ScS (P63/mmc) by r²SCAN → interband ε2 (3 eV) 1.6, interband ε2 (5 eV) 5.2
InSc₄S₂ (Cmcm, #63) by r²SCAN → interband ε2 (0.5 eV) 51, interband ε2 (0.75 eV) 33, interband ε2 (1 eV) 23, interband ε2 (1.25 eV) 16, interband ε2 (1.5 eV) 15, interband ε2 (2 eV) 15
Zn₄AgTi (P4/mmm, #123) by r²SCAN → interband ε2 (0.5 eV) 64, interband ε2 (0.75 eV) 31, interband ε2 (1 eV) 31, interband ε2 (1.25 eV) 28, interband ε2 (1.5 eV) 26, interband ε2 (2 eV) 23
BiSc6Se5 (C2/m) by r²SCAN → interband ε2 (3 eV) 8.2, interband ε2 (5 eV) 8.0
ZrHfAs₂Te₂ (Imm2, #44) by r²SCAN → interband ε2 (0.5 eV) 24, interband ε2 (0.75 eV) 21, interband ε2 (1 eV) 17, interband ε2 (1.25 eV) 21, interband ε2 (1.5 eV) 17, interband ε2 (2 eV) 12
Bi2HgNpO8 (Cmmm) by r²SCAN → interband ε2 (3 eV) 5.2, interband ε2 (5 eV) 5.2
Zn₃PtNb₁₂ (Pmmm, #47) by r²SCAN → interband ε2 (0.5 eV) 162, interband ε2 (0.75 eV) 73, interband ε2 (1 eV) 49, interband ε2 (1.25 eV) 45, interband ε2 (1.5 eV) 41, interband ε2 (2 eV) 28
Ca2Zn15In2 (R-3m) by r²SCAN → interband ε2 (3 eV) 15, interband ε2 (5 eV) 3.3